* Li4Fe3MoO8 (R-3m): r2SCAN+U max. atomic moment 3.98 μ_B, volume magnetization μ0M 0.93 T, FM stabilisation energy against the most favourable competing order -93 meV per magnetic atom
* ScOBr (No. 59): r2SCAN+rVV10 modulus of rigidity (G) 26 GPa, modulus of elasticity in tension 63 GPa